First-principles data

crystal; space group; method; harmonic average of the effective mass of holes over crystal directions [m₀]
ordered GaS0.25Se0.75; Cm; PBE+D3(BJ); 0.261